DFT results

[TASK on r²SCAN+rVV10 geometries] 2H-WS2 (P63/mmc) with a substitutional Cl_S density of 5.7×10²⁰ cm⁻³ (1.56% of the S sublattice), bulk layered crystal, periodic array of neutral dopants, at the undoped r2SCAN+rVV10 lattice, no spin-orbit coupling (remark: not checked against measurements; its carriers are neither clearly free nor bound): shift of the valence band maximum on doping, referenced to the host atomic cores = -0.024 eV, VBM spectral weight = 99 %, Cl-projected weight of the valence-band edge = 0.2 %, minority-spin VBM minus majority-spin VBM = 0.023 eV